Simulation summary

[r²SCAN with HSE06 band edges] Ca2Ti3O8 [C2/m], Cl at the O position (Cl_{O}), 4i, frac. coords. 0.4 0 0.55, growth conditions minimizing the defect's E_form (remark: further charges may be stable): defect formation energy E^f for a mid-gap Fermi level = -0.47 eV
[r²SCAN with HSE06 band edges] NASICON-type RbSn2(PO4)3, missing O atom (v_{O}), 18f site at (0.03, 0.83, 0.1), most favorable growth conditions for the defect: defect formation energy E^f for a mid-gap Fermi level = 1.34 eV
[r²SCAN with HSE06 band edges] LaZnSbO [P4/nmm], La vacancy, in the growth that favours it most: defect formation energy E^f for a mid-gap Fermi level = 1.31 eV
[r²SCAN+rVV10 with HSE06 band edges] CdGaSbSe [R3m], missing Cd atom (v_{Cd}), in the growth regime where the defect forms most readily (remark: further charges may be stable): defect formation energy E^f for a mid-gap Fermi level = 1.18 eV
[r²SCAN with HSE06 band edges] Sr2Zn2As3 [C2/m], interstitial H, in the growth that favours it most: defect formation energy E^f for a mid-gap Fermi level = 1.33 eV
[r²SCAN with HSE06 band edges] Cu2CdGeTeS3 [Cm], F at the Te position (F_{Te}), in the growth regime where the defect forms most readily: defect formation energy E^f for a mid-gap Fermi level = 1.04 eV
[r²SCAN with HSE06 band edges] ordered Ge0.25Si0.75 [P-4m2], Sb at the Ge position (Sb_{Ge}), in the growth regime where the defect forms most readily (remark: further charges may be stable): defect formation energy E^f for a mid-gap Fermi level = 0.68 eV
[r²SCAN with HSE06 band edges] ordered AgAlTe0.5S1.5 [C2], missing Te atom (v_{Te}), in the growth regime where the defect forms most readily: defect formation energy E^f for a mid-gap Fermi level = 2.22 eV
[r²SCAN+rVV10 with HSE06 band edges] FeOCl-type TiNBr, Fe at the Ti position (Fe_{Ti}), Δμ from equilibrium with the host's decomposition products (remark: further charges may be stable): defect formation energy E^f for a mid-gap Fermi level = 2.17 eV
[r²SCAN+rVV10 with HSE06 band edges] zinc-blende InP [F-43m], Cu on In's site, in the growth that favours it most (remark: further charges may be stable): defect formation energy E^f for a mid-gap Fermi level = 1.50 eV
[r²SCAN with HSE06 band edges] double perovskite La2ZnPtO6, missing Pt atom (v_{Pt}), in the growth regime where the defect forms most readily (remark: further charges may be stable): defect formation energy E^f for a mid-gap Fermi level = 2.06 eV
[r²SCAN+rVV10 with HSE06 band edges] Ba2SiSe4 [P2_1/m], H interstitial (H_{i}), in the growth regime where the defect forms most readily: defect formation energy E^f for a mid-gap Fermi level = 1.87 eV